InGaSe2, sheet, two layers, turned 180°, Se over In
functional: SevenNet-0+D3(BJ) (machine-learned potential)
binding energy of the two layers: 0.291 J/m²

SrBaHf2O6 (P4/mmm)
functional: MS2
computed band gap: 4.0 eV

Al2B2N2AsP (P3m1), superlattice with a 1 + 1 repeat
functional: DFT (PBEsol)
formation energy: -0.7 eV/atom

Ti2Pt2SiGe (P-4m2), 2 + 2 superlattice
functional: DFT (PBE)
density: 9.275 g/cm³
mean distance to the nearest neighbour: 2.564 Å
lattice constant a: 4.202 Å
lattice constant c: 11.90 Å
mean distance from Ge to its 4 nearest neighbours: 2.594 Å
mean distance from Si to its 4 nearest neighbours: 2.555 Å

InTe (indium monotelluride), 2D form
functional: hybrid DFT (HSE06)
computed smallest direct gap: 2.351 eV

GeBi2SeTe3, 2D form, two monolayers stacked with a 180° twist, tellurium above bismuth
functional: hybrid DFT (HSE06)
remark: doubtful: the step to a band edge, which was taken from another method's bands, may not hold here
computed band gap: 0.0 eV

MgLaScO4 (I4mm), 1 + 1 superlattice
functional: DFT (r2SCAN)
volume: 12 Å³/atom

InGaS2, sheet, two layers, turned 180°, S over a hollow
functional: DFT-LDA
remark: doubtful
electron affinity: 4.6 eV

NbNBr, 2D form
functional: PBE+D3(BJ)
lattice constant a: 3.292 Å
mean distance to the nearest neighbour: 2.283 Å
height between the outermost atoms: 2.753 Å

CrPCl, 2D form, bilayer, 180° twist, P on top of P
functional: vdW-DF-C09
largest spin moment on one atom: 2.455 μB

TaInSeS (Pmm2), 1 + 1 superlattice
functional: DFT (PBEsol)
volume: 22 Å³/atom

TiRuNiAl (P4mm)
functional: DFT (PBE)
lattice constant a: 3.072 Å
lattice constant c: 5.752 Å
density: 7.174 g/cm³
mean distance to the nearest neighbour: 2.582 Å
mean distance from Ru to its 14 nearest neighbours: 2.785 Å

In2TeSe, sheet, two layers, turned 180°, Se over In
functional: hybrid DFT (HSE06)
remark: doubtful
electron affinity: 4.0 eV

Cd4TeSSe2 (P3m1), superlattice with a 2 + 2 repeat
functional: DFT (PBEsol)
volume: 29 Å³/atom

TaSbNb2C2S2 (Pmm2), superlattice with a 1 + 1 repeat
functional: PBE+rVV10L
density of states within about 0.4 eV of the Fermi level: 0.306 states/eV per atom

LuTlPI, 2D form
functional: vdW-DF-cx
remark: doubtful
ionization energy: 5.3 eV

BaNiPdAs2 (P2/m), superlattice with a 2 + 2 repeat
functional: DFT (PBEsol)
formation energy: -0.7 eV/atom

ordered AlSe0.5S0.5, 2D form, two monolayers stacked with a 180° twist, selenium above sulfur
functional: HSEsol
remark: doubtful
electron affinity: 4.0 eV

Ta4MoWCo2 (P4/mmm), superlattice with a 1 + 1 repeat
functional: DFT-LDA
computed band gap: 0.0 eV

Sb2Te3 (antimony telluride), 2D form, two monolayers stacked with a 180° twist, tellurium above antimony
functional: PBE+D3(BJ)
remark: doubtful
electron affinity: 4.2 eV

InNaO (P4/mmm)
functional: MACE-MPA-0 (machine-learned potential)
formation energy: -1.0 eV/atom

Zn3SSeTe (Cm)
functional: DFT (PBE)
lattice constant a: 13.57 Å
lattice constant b: 4.099 Å
lattice constant c: 5.769 Å
density: 4.970 g/cm³
mean distance to the nearest neighbour: 2.438 Å
β of the conventional cell: 115.1 °

GaSe, sheet, two layers, turned 180°, Se over Ga
functional: DFT-LDA
electron affinity: 4.1 eV

Sr6SnGeO2 (P4/mmm), superlattice with a 1 + 1 repeat
functional: DFT (r2SCAN)
volume: 26 Å³/atom

NbWSe2S2 (P3m1), superlattice with a 4 + 4 repeat
functional: GFN1-xTB (tight binding)
density of states within about 0.4 eV of the Fermi level: 0.558 states/eV per atom

ordered Ba0.5Sr0.5Cl2 (P4/mmm), superlattice with a 1 + 1 repeat
functional: hybrid DFT (HSE06)
computed band gap: 6.4 eV

InGaSeTe, 2D form, two monolayers stacked with a 180° twist, selenium above indium
functional: r2SCAN+D3(BJ)
remark: doubtful
ionization energy: 5.0 eV

Pt3PdSi2Ge2 (P1), superlattice with a 2 + 2 repeat
functional: PET-OMat-S (machine-learned potential)
bulk modulus: 146 GPa

CsNaS (P4/nmm)
functional: DFT (PBE)
mean electronic relative permittivity: 3.849
long-wavelength refractive index (mean over directions): 1.962
birefringence (extraordinary less ordinary index): -0.003

MoSe2 (molybdenum diselenide), 2D form, bilayer, parallel stacking, Se over Mo
functional: PBE+D2
electron affinity: 4.0 eV

ordered Sn0.75Ge0.25 (P-4m2)
functional: DFT (PBEsol)
volume: 32 Å³/atom

In2Ga2P2BiSb (P3m1), 2 + 2 superlattice
functional: DFT-LDA
density of states within about 0.4 eV of the Fermi level: 0.229 states/eV per atom